Calculated properties

r2SCAN+U predicts that selenate jarosite KFe3(SeO4)2(OH)6 has a bulk modulus of 54 GPa.
DFT (r2SCAN) predicts that ordered Sn0.5Si0.5F3 in Fm-3m has a dE_g/dP of -57.4 meV/GPa, a computed volume deformation potential of the band gap a_V of 3.49 eV, a computed logarithmic volume derivative of the minimum direct bandgap of 3.07 eV and a bulk modulus of 60.9 GPa.
r2SCAN+rVV10 shifted to the HSE06 gap predicts that Ag2CuHgCl6 in P1 has a refractive index in the long-wavelength limit of 2.11, an optical permittivity ε_opt of 4.43, a RI at 589 nm of 2.48, a birefringence Δn at long wavelengths of 0.228, a 589 nm birefringence of 0.652 and an E_onset (direct absorption, α = 1/μm) of 2.16 eV.
r2SCAN+rVV10 predicts that C16H20MnN6O8 in P-1 has a shear modulus of 12.2 GPa, a Young's modulus (Y) of 31.4 GPa, a negative ratio of transverse to axial strain of 0.29, a ρ_calc of 1.83 g cm⁻³, a bulk modulus of 22.0 GPa and a universal anisotropy index A^U of 3.7.
r2SCAN+U shifted to the HSE06 gap predicts that NiFe3Cr2(PO4)6 in P1 has a refractive index at 589 nm in a direction 41° from the a axis of 1.03, a refractive index at 589 nm nearly normal to the ac plane of 1.30 and a principal refractive index at 589 nm (axis inclined 13° to c) of 1.74.
r2SCAN+rVV10 predicts that La2PTe in R3m has a bare plasma frequency ω_pl of 2.65 eV, an RMS Fermi velocity of 3.39 ×10⁵ m/s, a ρ_0 × λ of 25.9 ×10⁻¹⁶ Ω m², an ω_p,min of 1.18 eV, a max. plasma freq. of 3.14 eV and a figure of merit ρλ along the optimal transport axis of 18.8 ×10⁻¹⁶ Ω m².
hybrid DFT (HSE06) predicts that Fr2TlSbI6 in Fm-3m has a computed E_g^dir of 0.98 eV, a computed band gap including spin-orbit coupling of 0.29 eV and a computed smallest direct gap including spin–orbit coupling (SOC) of 0.29 eV.
DFT (r2SCAN) gives YScRu2 in Fm-3m an unscreened Drude ħω_p of 6.36 eV, a first (lowest) plasmon energy of 11.60 eV, a solar absorptance at zero transmittance of 40 %, a T_vis of a 10 nm film of 34 % and a mean imaginary part of the interband dielectric function from 800 to 2500 nm of 25.
r2SCAN+rVV10 predicts that potassium hexachlororuthenate(IV) in C2/m has a magnetic moment of 0.00 Bohr magnetons per atom.
DFT (r2SCAN) predicts that Pd4Pt3Ag2 in C2/m has a Pd 4d orbital occupancy per atom of 9.3, a mean energy of the filled palladium 4d states measured from the Fermi level of -2.54 eV, a Pt 5d orbital occupancy per atom of 9.0, a mean energy of the filled platinum 5d states measured from the Fermi level of -2.68 eV, an Ag 4d orbital occupancy per atom of 9.8 and a mean energy of the filled silver 4d states measured from the Fermi level of -4.34 eV.
DFT (r2SCAN) gives La3Ru2Zn9 in Immm a width of the hyperbolic frequency range of 0.00 eV and a mean imaginary part of the interband dielectric function from 800 to 2500 nm of 50.
DFT (r2SCAN) gives BaPdIn in P213 an average Bader volume per Ba atom of 31.2 Å3, an average Bader volume per Pd atom of 31.1 Å3 and an average Bader volume per In atom of 32.0 Å3.